Calculated properties

O diffusion along the Σ13 (510)[001] symmetric tilt grain boundary in bcc Mo by DFT-PBEsol (remark: the same calculation in r2SCAN missed its lab check) → migration activation energy Em of the O interstitial along [001] 0.60 eV, migration activation energy Em of the O interstitial along [15̄0] 2.41 eV
O migration along the hcp Ru (101̄2)[12̄10] symmetric tilt GB by RPBE (remark: the same calculation in r2SCAN missed its lab check) → migration activation energy Em of the O interstitial along [12̄10] 0.77 eV, migration activation energy Em of the O interstitial along [101̄1̄] 2.20 eV
O diffusion in bulk Cu by DFT-r2SCAN (remark: this method missed its lab check) → migration barrier of the interstitial O 0.59 eV
grain boundary diffusion of O along the Σ5 (210)[001] symmetric tilt grain boundary in fcc Rh by DFT-r2SCAN (remark: this method missed its lab check) → migration activation energy Em of the O interstitial along [001] 0.86 eV, migration activation energy Em of the O interstitial along [12̄0] 1.06 eV